First-principles data

Task: estimate the r2SCAN result for Pd16B3 (space group C2/c).
Answer: shear modulus 44 GPa and Young's modulus 122 GPa

Q: What does r2SCAN+U give for Ni-diopside (CaNiSi$_{2}$O$_{6}$)?
A: The shear modulus is 70 GPa and the Young's modulus is 176 GPa.

Task: estimate the LDA result for ScCu$_{4}$Ga (space group F$\bar{4}$3m, No. 216).
Answer: shear modulus 68 GPa and Young's modulus 178 GPa

Task: estimate the r2SCAN result for Ir$_{2}$ZnAl (space group Fm$\bar{3}$m, No. 225).
Answer: shear modulus 124 GPa and Young's modulus 319 GPa

Q: What does r2SCAN+rVV10 give for CaAl$_{2}$As$_{2}$ (space group P6$_{3}$/mmc, No. 194)?
A: The shear modulus is 46 GPa and the Young's modulus is 111 GPa.

Q: What does r2SCAN give for Li3AgIn4S8 (space group P-4)?
A: The shear modulus is 17 GPa and the Young's modulus is 45 GPa.

Q: What does r2SCAN give for BiRu$_{2}$O$_{6}$ (space group P$\bar{3}$1m, No. 162)?
A: The shear modulus is 63 GPa and the Young's modulus is 166 GPa.

Q: What does r2SCAN+rVV10 give for 2H-tantalum disulfide?
A: The shear modulus is 35 GPa and the Young's modulus is 86 GPa.

Task: estimate the r2SCAN result for Sr$_{2}$Nb$_{2}$O$_{7}$ (strontium pyroniobate) (space group Fd$\bar{3}$m, No. 227).
Answer: shear modulus 98 GPa and Young's modulus 243 GPa

Q: What does PBEsol give for YRhAsO (space group P4/nmm, No. 129)?
A: The shear modulus is 53 GPa and the Young's modulus is 139 GPa.

Task: estimate the r2SCAN result for W$_{2}$CoIr$_{3}$ (space group P2$_{1}$/m, No. 11).
Answer: shear modulus 168 GPa and Young's modulus 432 GPa

Q: What does r2SCAN give for TcPt3 (space group Pm-3m)?
A: The shear modulus is 89 GPa and the Young's modulus is 239 GPa.

Q: What does r2SCAN+rVV10 give for TiV$_{2}$MoO$_{10}$ (space group P2$_{1}$, No. 4)?
A: The shear modulus is 36 GPa and the Young's modulus is 84 GPa.

Q: What does r2SCAN give for KAg(CN)$_{2}$ (space group P$\bar{3}$1c, No. 163)?
A: The shear modulus is 4 GPa and the Young's modulus is 11 GPa.

Task: estimate the r2SCAN result for CdCN$_{2}$ (cadmium cyanamide) (space group R$\bar{3}$m, No. 166).
Answer: shear modulus 24 GPa and Young's modulus 65 GPa

Q: What does r2SCAN give for PdCu$_{2}$Zn (space group P4/mmm, No. 123)?
A: The shear modulus is 65 GPa and the Young's modulus is 173 GPa.